When a Si atom occupying a Ge lattice site (SiGe) (site 3 of 3) in Sr2Pt3ZnGe4 (C222, no. 21) (site fraction 1/12) is calculated with optB88-vdW (remark: doubtful: it includes the strain energy of another functional's geometry), the substitution energy is -0.24 eV.